[SevenNet-0 (machine-learned potential)] ScGa2Y3N6 (C2/m, No. 12): volume per atom = 12.7 Å3/atom